Computed values

| formula | case | theory | remark | band position with Morse anharmonic correction [cm-1] |
|---|---|---|---|---|
| AlN(101̄0) passivated with one NH₂ group on every outermost Al and one H atom on every outermost N | band of the symmetric N-H stretch of weakly hydrogen-bonded NH2 bonded to Al (one mode per cell) at the reacting site after the step N-H* + Hf(NMe2)4 → N-Hf(NMe2)3* + HNMe2, 0.9 nm² supercell | r2SCAN+rVV10 | noisy force constants; the product may have lower forms; rough for a hydrogen-bonded group | 3319 |
| (101) surface of α-cristobalite SiO₂ with 4.9 Q³ silanols/nm² | band of the O-H stretch of weakly hydrogen-bonded OH bonded to Si (one mode per cell) at the reacting site before the step O-HfCl3* + H2S → O-HfCl2(SH)* + HCl (earlier: HfCl4 binds at O-H and loses Cl as HCl), 1.6 nm² supercell | r2SCAN+rVV10 | such values missed their lab check in r2SCAN+rVV10; rough for a hydrogen-bonded group | 3417 |
| β-Si₃N₄(0001) with 6.0 NH₂/nm² and 6.0 NH/nm² | band of the N-H stretch of weakly hydrogen-bonded NH bonded to two Si (mixed with the N-H stretch of hydrogen-bonded NH bonded to two Si; one mode per cell) at the reacting site after the step Mo(CO)6 → Mo(CO)5* + CO, 1.5 nm² supercell | r2SCAN+rVV10 | such values missed their lab check in r2SCAN+rVV10; the product may have lower forms; rough for a hydrogen-bonded group | 3302 |